Calculated properties

According to PBE, Al3YSc2N6 (C2/m) has an electron effective mass of 0.29 m₀.
At the r2SCAN level, In2MnO4 (Fd-3m) (under biaxial strain of +1.5% in the (001) plane) shows a largest atomic spin magnetic moment of 4.103 Bohr magnetons, a strain energy of 3.327 meV per atom and a mean in-plane stress (negative in compression) of 2.670 GPa.
According to r2SCAN+D3(BJ), GaIn2SeS3 (P3m1) (uniaxial [11-20] strain of +4.5%) has a volume per atom of 24.7 Å3/atom.
According to r2SCAN+D3(BJ), Ga3InS4 (P3m1) (under biaxial strain of -1% in the (0001) plane) has a calculated E_g^dir of 2.058 eV.